Simulation summary

[r2SCAN+rVV10] XeF2 on fluorinated anatase TiO2(101) (5.2 terminal and 5.2 bridging F per nm²), 0.86 intact molecules per nm² (remark: not checked against measurements): adsorption energy E_ads (negative = exothermic) = -0.36 eV
[HSE06-D3//r2SCAN+rVV10] iPrOH adsorbed on fluorinated rutile SnO2(110), with 4.7 terminal F and 4.7 bridging F per nm², 0.78 intact molecules per nm² (remark: not checked against measurements; depends on the slab's thickness): adsorption energy E_ads (negative = exothermic) = -0.88 eV
[optB88-vdW//rev-vdW-DF2] adsorbed HI on Mo(110) with preadsorbed N(CH3)2 at 4.5 per nm², supercell area of 1.12 nm² (remark: the same calculation in rev-vdW-DF2 missed its lab check on clean surfaces; the layer rearranges into a higher form than its reference, and a lower one may exist): E_ads (negative if bound) = -0.50 eV
[r2SCAN+rVV10//rev-vdW-DF2] Ir(EtCp)(cod) adsorbed on Ir(211) precovered with 5.5 H per nm², 1.82 nm² cell, cod: 1,5-cyclooctadiene (remark: the same calculation in rev-vdW-DF2 missed its lab check on clean surfaces; an adsorbate's ring lies on the surface, and has nearly left its metal): E_ads (negative if bound) = -3.72 eV, change in adsorption energy relative to the clean surface (positive = weaker binding) = 1.43 eV
[optB88-vdW//rev-vdW-DF2] Al(CH3CH(CH2)CH3)3 adsorbed on Al/Sc-terminated Al3Sc(111) precovered with 15.3 Al per nm², supercell area of 2.03 nm² (remark: the same calculation in rev-vdW-DF2 missed its lab check on clean surfaces; the surface itself rearranges; an adsorbed state may be short-lived): E_ads (negative if bound) = -1.44 eV, change in adsorption energy relative to the clean surface (positive = weaker binding) = 0.24 eV
[r2SCAN+rVV10] W(CO)6 adsorbate on a clean GaN(10-10) substrate, 1.01 intact molecules per nm² (remark: not checked against measurements; at best metastable, as a reacted form is lower in r2SCAN+rVV10): adsorption energy E_ads (negative = exothermic) = -2.23 eV
[HSE06-D3//r2SCAN+rVV10] Zr(NMe2)4 adsorbed on Si0.5Ge0.5(100)-(2×1), with one Cl on each dimer atom, 0.82 intact molecules per nm² (remark: not checked against measurements; the gap nearly closes, so it's sensitive to the cell and method; one random arrangement of the alloy; at best metastable, as a reacted form is lower in r2SCAN+rVV10): adsorption energy E_ads (negative = exothermic) = -0.67 eV
[rev-vdW-DF2] ring fragment cyclo[CH2CH2CH2CH2CH2] adsorbed on the Si-terminated Mo5Si3(110) facet (remark: this method missed its lab check): E_ads (negative if bound) = -0.45 eV, formation energy w.r.t. CH4(g) + H2(g) = 3.00 eV